Simulation summary

formula & symmetry & method & remark & result \\
\hline
cubic K₂NaIrH₆ & #225 & r2SCAN & - & calculated least direct gap 2.92 eV; calculated band gap with spin-orbit coupling 2.60 eV \\
hexagonal SrDySi₄N₇ & #186 & HSE06 & 4f levels left out & calculated least direct gap 4.31 eV \\